| crystal | symmetry | system | functional | total magnetization of the cell [μ_B] | maximum local spin moment [μ_B] |
|---|---|---|---|---|---|
| Y4MgZnS8 | F-43m | phosphorus on the sulfur site (P_S) (next to 1 Zn), dopant: P, 6.25% | PBE0 | 1 | 0.337 |